platinum (111) deposited on calcium fluoride (111) / r²SCAN+rVV10 / metal–substrate distance: 2.54 Å
HfTiN2 (P4/mmm) / DFT-r2SCAN / bulk elastic modulus: 283 GPa
Ni3Sn4 (100) (C2/m) on top of barium hydride (001) (Pnma), lattice match 4 / r²SCAN+rVV10 / d_min (film–substrate): 1.55 Å / interface dipole Δ: 2.21 eV
Cmcm SrSn(010) on Fm-3m Cu(110), fit 2 / r²SCAN+rVV10 / work of separation per unit area: 1.53 J/m² / d_min (film–substrate): 2.79 Å / Φ(SrSn) − Φ(Cu): -2.49 eV